Formula & Space group & System & Functional & Remark & Result \\
\hline
Ge1 Ni1 & P2$_1$3 & - & DFT-LDA & doubtful: the average over energy may be far from the value at the Fermi level itself, and can even change the other way & electronic density of states near the Fermi level (within about 0.2 eV) 0.401 states/eV per atom \\
BaPtInSn2 & Imm2 & -1.6% biaxial strain in the (001) plane & rev-vdW-DF2 & - & electronic density of states near the Fermi level (within about 0.2 eV) 0.415 states/eV per atom; energy difference ΔE with respect to the unstrained lattice 3.475 meV/atom; average in-plane normal stress (+ tensile, − compressive) -1.268 GPa \\
Al3 Ir2 Pd1 Ti3 & P$\bar{6}$2m & - & WC & - & electronic density of states near the Fermi level (within about 0.2 eV) 0.378 states/eV per atom \\
Ru3 Ta4 W2 & P$\bar{3}$m1 & - & r²SCAN+SOC & - & electronic density of states near the Fermi level (within about 0.2 eV) 0.868 states/eV per atom \\